Computed values

optB88-vdW predicts that Nb3MoCu2Al6 (P3m1) (remark: doubtful: it includes the strain energy of another functional's geometry) has an energy of mixing from Nb2CuAl3 and Mo2CuAl3 in the P63/mmc structure of -10.34 meV/atom.